Calculated properties

HSE run on bixbyite In2O3 (space group Ia-3), Au on In's site, charge +1, spin 1/2, on the In site with 6 O at a mean 2.18 Å, about Ci symmetry, nucleus: In with 6 O at 2.12 to 2.27 Å, 3.38 Å from the atom with the most spin, mean of 2 alike (remark: this charge is never the stable one; the isotropic part lacks core polarization) finished: ¹¹⁵In isotropic hyperfine constant = -48.2 MHz, b(¹¹⁵In) (A∥ = a + 2b) = 1.12 MHz